Calculated properties

According to r2SCAN+U+rVV10, Cu14MgO16 in P-1, no. 2 has a net magnetic moment of 0.00 μB/atom.
At the r2SCAN+rVV10 level, RbKF2 in P63/mmc shows a net magnetic moment of 0.00 μB/atom.
At the r2SCAN+rVV10 level, strontium cyanamide in Pa-3, no. 205 shows a net magnetic moment of 0.00 μB/atom.
At the r2SCAN meta-GGA level, CsSc2ZrSbTe3 in R3m, no. 160 shows a net magnetic moment of 0.00 μB/atom.
According to r2SCAN meta-GGA, CaCoAlO4 in Pnma has a net magnetic moment of 0.00 μB/atom.
At the HSE06 hybrid DFT level, Y7Ta9O33 in Cm, no. 8 shows a net magnetic moment of 0.00 μB/atom.
According to r2SCAN meta-GGA, CoAl6 in Cmcm, no. 63 has a net magnetic moment of 0.00 μB/atom.
At the r2SCAN+D4 level, ZrTe3 in P21/m shows a net magnetic moment of 0.00 μB/atom.
At the r2SCANh level, Cs4Cd6OS7 in P1, no. 1 shows a net magnetic moment of 0.00 μB/atom.
At the r2SCAN meta-GGA level, WFe6Ga2 in P-31m, no. 162 shows a net magnetic moment of 1.53 μB/atom.
According to r2SCAN meta-GGA, LiZnBeAlS4 in Pc, no. 7 has a net magnetic moment of 0.00 μB/atom.
According to r2SCAN meta-GGA, FeO in C2/m (remark: the magnetic order is undecided) has a net magnetic moment of 0.00 μB/atom.
At the r2SCAN meta-GGA level, La12YAl3N6 in P4/mmm, no. 123 shows a net magnetic moment of 0.00 μB/atom.
According to r2SCAN meta-GGA, Cs2Zn3Sn2S8 in C2, no. 5 has a net magnetic moment of 0.00 μB/atom.
At the r2SCAN meta-GGA level, Ir2SnTe in P-6m2 shows a net magnetic moment of 0.00 μB/atom.
At the r2SCAN meta-GGA level, Zr3Si2C2 in P63/mmc, no. 194 shows a net magnetic moment of 0.00 μB/atom.
At the HSE06 hybrid DFT level, AlWO4 in C2/m, no. 12 shows a net magnetic moment of 0.00 μB/atom.
According to HSE06 hybrid DFT, AcWN3 in Amm2, no. 38 has a net magnetic moment of 0.00 μB/atom.
At the r2SCANh level, Cu2InGaO4 in P-3m1, no. 164 shows a net magnetic moment of 0.00 μB/atom.
According to r2SCAN meta-GGA, Sc5Zr3N8 in R-3m has a net magnetic moment of 0.00 μB/atom.
At the HSE06 hybrid DFT level, RbGaPo2 in I4/mcm, no. 140 shows a net magnetic moment of 0.00 μB/atom.
At the r2SCAN meta-GGA level, SrMn3InAl7Te16 in P1, no. 1 shows a net magnetic moment of 0.00 μB/atom.
At the r2SCAN+rVV10 level, Na2Ba4O5 in P-3m1, no. 164 shows a net magnetic moment of 0.00 μB/atom.
According to r2SCAN meta-GGA, InAl3Sb4 in I-42m, no. 121 has a net magnetic moment of 0.00 μB/atom.